Computed values

Formula  Method  VBM-referenced Fermi energy at the hole-doping limit [eV]  n-type dopability limit below the conduction-band minimum (CBM) [eV]
defect chalcopyrite HgIn2Te4  the study of doping limits (r²SCAN+rVV10, against HSE06's band edges)  0.36  0.02